Calculated properties

| compound | space group | theory | calculated Eg [eV] |
|---|---|---|---|
| monoclinic Co₂VTe₃ | #11 | hybrid DFT (HSE06) | 0.00 |